Calculated properties

Task: estimate the SCAN result for Y3Sc4N7 (R-3m) (R-3m order with 43% unlike pairs) (remark: doubtful: it includes the strain energy of another functional's geometry).
Answer: E_form -2.09 eV/atom

Task: estimate the DFT-PBEsol result for NaCl-type lutetium bismuthide (ε = +1.6% along [111], all other strain components zero).
Answer: electronic DOS in a window of about ±0.2 eV centered on the Fermi energy 0.152 states/eV per atom, average Fermi velocity 7.456 10⁵ m/s, strain energy Es 1.873 meV atom⁻¹ and longitudinal stress in uniaxial tension (+) or compression (−) 1.437 GPa

When NbN (P-6m2) is measured, a = 2.95, c = 2.772 Å (WC type, N-deficient, NbN0.80-NbN0.90). When NbN (NaCl type, Fm-3m) is measured, the density is 8.4 g/cm³.
Task: estimate the DFT-r2SCAN result for WC-type niobium nitride (P6̄m2).
Answer: density 8.173 g/cc, ⟨dNN⟩ 2.231 Å, cell parameter a 2.953 Å, lattice parameter c 2.877 Å and minimum Nb–neighbor distance d_min 2.231 Å

Q: What does DFT (LDA) give for WNb₂RuC₄ (Pmm2) (remark: doubtful: it includes the strain energy of another functional's geometry)?
A: The E_form is -0.11 eV/atom.

Q: What does GW (G0W0 from PBE) give for WSnO₅ (Pm)?
A: The computed smallest valence-to-conduction band gap at the same k-point is 2.269 eV.

Task: estimate the DFT (LDA) result for PbSiGe₂ (P2) (same cell size and shape as SnSiGe₂).
Answer: ⟨dNN⟩ 2.589 Å and average Pb-site bond length (6 nearest neighbors) 2.864 Å

Q: What does DFT-PBE give for Zn₃Cd₂MgO₆ (C222) (under biaxial strain of -0.5% in the (010) plane)?
A: The first-shell Zn bond distance (max.) is 2.028 Å and the strain component in the direction normal to (010) is 0.770 %.

Task: estimate the DFT (LDA) result for gallium antimonide (+3% uniaxial deformation along [110]).
Answer: average volume per atom 28.0 Å^3/atom